Formula	Space group	Case	Theory	Remark	Result
diamond cubic Si	Fd-3m	interstitial F next to interstitial O, net spin 0 μB at charge +1 and 1 μB at charge 0	DD-r²SCAN + one-dimensional multiphonon theory with HSE06 coupling	one charge is never the lowest (negative U); from an extrapolated curve; near or past the s-wave limit, so it only shows fast capture; such values missed their lab check badly, and real capture can be far faster	direct multiphonon capture cross-section at 300 K (electron capture at charge +1) 2.7e-13 cm²
o-HfO$_{2}$	Pca2$_{1}$, no. 29	Mg$_\text{Hf}$ defect, net spin 1 μB at charge +1 and 0 μB at charge 0, in a metastable form at charge 0	r²SCAN + one-dimensional multiphonon theory with HSE06 coupling	the same atoms are lower as another defect; from an extrapolated curve; such values missed their lab check badly, and real capture can be far faster	direct multiphonon capture cross-section at 300 K (hole capture at charge 0) 2.9e-16 cm²
4H-SiC	-	complex formed by silicon-site scandium and silicon-site vanadium, on the quasi-cubic site of Si and the quasi-cubic site of Si, net spin 1 μB at charge +1 and 0 μB at charge 0, in a metastable form at charge 0	r²SCAN + one-dimensional multiphonon theory with HSE06 coupling	one charge would lose its carrier to a band; such values missed their lab check badly, and real capture can be far faster	direct multiphonon capture cross-section at 300 K (hole capture at charge 0) 5.1e-18 cm²
wurtzite GaN	P63mc	P on N's site next to interstitial Ga, net spin 0 μB at charge +3 and 1 μB at charge +2, in a metastable form at charge +3	DD-r²SCAN + one-dimensional multiphonon theory with HSE06 coupling	one charge is never the lowest (negative U); other routes probably dominate; such values missed their lab check badly, and real capture can be far faster	direct multiphonon capture cross-section at 300 K (electron capture at charge +3) 7.7e-17 cm²